* aqueous conversion of [Ga(C2H4NO2)(H2O)4]²⁺ (octahedral, singlet, ligand bound by 1 amine N and 1 carboxyl O) to [Ga(C2H5NO2)(OH)(H2O)3]²⁺ (octahedral, singlet, ligand bound by 1 amine N and 1 carboxyl O, protonated at carboxyl O), balanced by liquid water; ligand, in any protonation state: glycinate: r2SCAN-D4/SMD//B3LYP-D4 with no outer waters (remark: not checked against measurements) standard free energy change ΔG° at 25 °C 21.9 kJ mol⁻¹
* clean Cu(111) surface, reaction Zr(NMe2)4 → C8H23N4Zr* + H* (by C-H scission; Zr(NMe2)4 = tetrakis(dimethylamido)zirconium) at a full inhibitor layer of butanethiol (bound by BuSH → C4H9S* + ½ H2; 6.1 per nm²), less one molecule per cell,, cell footprint 1.48 nm², gas pressure set to 10 Pa: transition-state theory on r2SCAN+rVV10 (remark: not checked against measurements; a product has no bond to the surface, and might desorb; with estimated vibrations) lg(k_rev/s⁻¹), T = 250 °C -2.4
* the gas-phase dissociative electron attachment e⁻ + YMe → Y + CH3⁻: B2GP-PLYP-D3(BJ)//ωB97X-D3(BJ) (remark: not checked against measurements; an atom's spin-orbit lowering may be too small) thermodynamic threshold energy at 0 K 2.90 eV
* RP-phase Sr3Ti2O7 with 2 Hf_Ti per 2 f.u., lowest arrangement found, stress-free, space group Cc, the ideal Ruddlesden-Popper cell's axes a ≤ b: PBEsol (remark: not checked against measurements; the cell is polar, so this may be a frozen ferroelectric's response; includes local shifts around the defects) ionic polarisation using formal charges 8.4 μC/cm2
* one Pd atom on free-standing monolayer 1T-PtSe2 with one Se vacancy in the upper face, where it lands from below: r2SCAN+rVV10 (remark: this method missed its lab check) signed height from the midplane of the layer, positive above -2.47 angstrom
* clean Si(001)-(2×1) with a single substitutional P in the top layer, at the nearest equivalent site not directly bonded to the reaction site, reaction PH3(g) → PH2* + H* (dissociative adsorption) at the two atoms of one dimer (bare Si and bare Si), 2.36 nm² simulation cell: RPBE//r2SCAN+rVV10 (remark: not checked against measurements) E(product) − E(separated reactants) -1.82 eV
* amorphous InGaZnO4 with a low mass density of 4.75 g cm⁻³, O atom (neighbours Ga at 1.87 Å (which has 3 O), Zn at 1.93 Å (4 O), In at 2.19 Å (5 O), In at 2.63 Å (4 O); 2.85 Å from the defect) at an O vacancy (charge +1; the missing O was bonded to 2 In and 1 Ga; nearest metals Ga at 1.8 Å, In at 2.1 Å, Zn at 3.3 Å, In at 3.5 Å and In at 3.7 Å): LAK on r2SCAN geometries (remark: not checked against measurements; a learned potential made the glass; this form is never the stable one in HSE06) oxygen-17 isotropic hyperfine coupling (HFC) -95.0 MHz, principal value of A(¹⁷O) with the smallest magnitude -79.0 MHz, intermediate-magnitude ¹⁷O A-tensor principal component -80.0 MHz, ¹⁷O hyperfine coupling Azz (largest-magnitude principal value) -128 MHz
* Si [Fd-3m, No. 227], B on Si's site at the perfect 60° dislocation, Burgers vector 1/2⟨110⟩, line along ⟨110⟩, glide plane (111), core structure: glide set, with a 5/7 ring and its core atoms paired along the line, one defect per 15.4 Å of line: HSE06 on r2SCAN geometries (remark: not checked against measurements) thermodynamically stable defect charge state at the core, midgap Fermi level -1 e, most stable charge state in the bulk with the Fermi level at mid-gap -1 e
* ZrSiO4 [I41/amd], interstitial Ar: DD-RSH-CAM (remark: this charge state isn't settled) nearest-neighbour Ar–O distance, charge state 0 2.31 angstrom, nearest-neighbour Ar–O distance, charge state -1 2.34 angstrom, nearest-neighbour Ar–O distance, charge state -2 2.35 angstrom
* the gas-phase reaction BEt3 → BHEt2 + C2H4: PBE0-D3(BJ) (remark: not checked against measurements) enthalpy change of the reaction at 298 K 152.4 kJ mol⁻¹, ΔS of reaction at T = 298 K and p = 1 bar 170 J/(mol K)
* methyl-terminated amorphous SiO2 with residual OH (2.8 Si-CH3 and 1.4 OH per nm²), a model of SiOCH, tetrakis(dimethylamido)titanium adsorbed, 1.45 nm² periodic slab model: transition-state theory on HSE06-D3(BJ)//r2SCAN+rVV10 (remark: not checked against measurements; one patch of a glass that a learned potential made; the slab may have a lower form) molecular desorption activation energy from the local Arrhenius slope at 250 °C 0.92 eV, log10(k_des/s⁻¹) for molecular desorption at 150 °C 8.4, log10(k_des/s⁻¹) for molecular desorption at 250 °C 10.5, log10(k_des/s⁻¹) for molecular desorption at 350 °C 12.0, log10(k_des/s⁻¹) for molecular desorption at 450 °C 13.0
* product complex of the gas-phase silylation Rh(acac)3 + SiH4 → Rh(SiH3)(acac)2 + Hacac, singlet; Hacac: acetylacetone (enol), acac: acetylacetonate: PW6B95-D3(BJ)//ωB97X-D3(BJ) (remark: not checked against measurements) 298 K enthalpy referenced to the isolated reactants -38.5 kJ mol⁻¹
* baddeleyite-type HfO2, Co in an interstitial position (Co_i), spin-polarized, total moment 1 μB at charge state -2 and 0 μB at charge state -3: DD-r2SCAN (remark: one charge is never the lowest (negative U); may be a broken-symmetry spin state; such barriers missed their lab check, and real ones can be far lower) classical electron capture barrier at charge -2 from the configuration coordinate diagram 0.02 eV, ΔEb for e⁻ capture (Marcus), initial charge state -2 0.02 eV
* antiparallel bilayer of MgCl2 on H-MoTe2 in AbA CbA stacking, stacking listed bottom to top, anions in uppercase, layers strained to a common in-plane lattice constant: optB86b-vdW (remark: not checked against measurements; sensitive to the choice of valence shells) energy relative to AbA BaC stacking 6.17 meV per unit cell, distance from the top atomic plane of the lower layer to the bottom atomic plane of the upper layer 3.449 angstrom
* InAs (space group F-43m) doped with 6.6×10²⁰ cm⁻³ Be occupying 3.7% of the In sublattice, periodically arranged neutral impurities, cell dimensions from r2SCAN+rVV10 for the undoped crystal, no spin-orbit interaction: r2SCAN (remark: the same calculation in HSE06 missed its lab check) energy upshift ΔE of the fundamental absorption edge 0.467 eV, optical (conductivity) effective mass of holes 0.492 mₑ, unscreened Drude plasma energy 1.36 eV
* aqueous conversion of [Mn(C5H7O2)(H2O)4]⁺ (octahedral, sextet, ligand bound by 2 carbonyl O) to [Mn(C5H7O2)(H2O)3]⁺ (trigonal bipyramidal, sextet, ligand bound by 2 carbonyl O), balanced by liquid water; ligand, in any protonation state: acetylacetonate: PBE0-D3(BJ)/SMD//B3LYP-D4 with no outer waters (remark: not checked against measurements) standard free energy change ΔG° at 25 °C 7.7 kJ mol⁻¹